- Cl_i at the PtSi(001)/Si(001) interface, sheet concentration of 0.84×10¹⁴ atoms/cm²: HSE (remark: another sort of site lies lower; an idealized interface; the same calculation in r2SCAN failed its lab check) segregation energy (from the interior of Si) -3.04 eV, segregation energy (from the interior of PtSi) -4.94 eV, partition energy (inside PtSi less inside Si) 1.90 eV, shift of the electron barrier (doped less clean) -0.11 eV
- interstitial F at the Er3Si5(0001)/Si(111) interface, sheet concentration of 0.65×10¹⁴ atoms/cm²: r²SCAN (remark: an idealized interface; this method failed its lab check) segregation energy (from the interior of Si) -3.61 eV, segregation energy (from the interior of Er3Si5) -1.03 eV, shift of the electron barrier (doped less clean) 0.00 eV
- NiSi2(110)/Si(110) interface with Zr substituted for Ni, sheet concentration of 0.8×10¹⁴ atoms/cm²: r²SCAN (remark: another sort of site lies lower; an idealized interface; this method failed its lab check) segregation energy (from the interior of NiSi2) -1.40 eV, shift of the electron barrier (doped less clean) -0.07 eV
- Si-on-Si0.75Ge0.25(001) heterojunction with Al incorporated on an interfacial Ge or Si lattice site, sheet concentration of 1.66×10¹⁴ atoms/cm²: r²SCAN (remark: the alloy is an ordered stand-in) segregation energy (from the interior of Si0.75Ge0.25) 0.00 eV, segregation energy (from the interior of Si) -0.17 eV, partition energy (inside Si less inside Si0.75Ge0.25) 0.17 eV